Formula, System, Functional, Mixing energy relative to isostructural MgCdCl₄ and MgCdI₄ sheets [meV per atom]
ordered Mg₀.₅Cd₀.₅I₀.₅Cl₁.₅, atomically thin sheet, PET-MAD-S 1.6 (machine-learned potential), 0.309